First-principles data

The (100) facet of Sr₂Zr₂Sb₂OF₂ [I4/mmm, tetragonal] (film thickness 8.6 Å) was studied in SevenNet-0 (machine-learned potential), where its surface energy σ equals 0.68 J m⁻².

The (010) surface of La2YIn3Te6 [C2/m] (20.0 Å film) was studied in BEEF-vdW (remark: doubtful: it includes the strain energy of another functional's geometry), where its surface energy σ equals 0.49 J m⁻².

Within hybrid DFT (HSE06), the (010) facet of ordered Cs₀.₄Li₀.₆I [C2/m, monoclinic] (film thickness 7.0 Å) is found to have a surface energy σ of 0.12 J m⁻².

The (110) facet of La₂AgCu [P4/mmm, tetragonal] (film thickness 10.5 Å) was studied in WC (remark: doubtful: it includes the strain energy of another functional's geometry), where its surface energy σ equals 0.87 J m⁻².

The (100) surface of Fe2Pt2PdNi2 [C2/m] (8.1 Å film) was studied in PBEsol+SOC (remark: doubtful: it includes the strain energy of another functional's geometry), where its surface energy σ equals 2.51 J m⁻².

The (10-10) surface of In2Sn7 [P-31m] (14.8 Å film) was studied in DFT (PBEsol), where its surface energy σ equals 0.48 J m⁻².

The (110) facet of Ni₂AgSi [P4/mmm, tetragonal] (film thickness 7.7 Å) was studied in hybrid DFT (HSE06) (remark: doubtful: it includes the strain energy of another functional's geometry), where its surface energy σ equals 1.30 J m⁻².

The (100) facet of AgBiSTe [P4/nmm, tetragonal] (film thickness 9.4 Å) was studied in DFT (PBEsol), where its surface energy σ equals 0.21 J m⁻².